Simulation summary

With DFT (LDA), we obtain for BaPbZr₂O₆ (Pmm2, orthorhombic) a lowest zone-center optical phonon frequency (negative if imaginary) of 46.96 cm⁻¹ and an average ε_∞ of 5.471. With r2SCAN+rVV10, we obtain for 2H-CuInO₂ (P6₃/mmc, hexagonal) (-3.6% biaxial strain in the (0001) plane) a lowest zone-center optical phonon frequency (negative if imaginary) of 37.34 cm⁻¹.